First-principles data

[r2SCAN meta-GGA] Zr3TiO8 (Amm2), at 12 GPa (remark: doubtful): hole effective mass mh* harmonically averaged over directions = 1.737 m_e
[GGA-PBEsol] Ba5As3H (P6_3/mcm, #193), with the lattice vectors of Sr5As3H: hole effective mass mh* harmonically averaged over directions = 0.152 m_e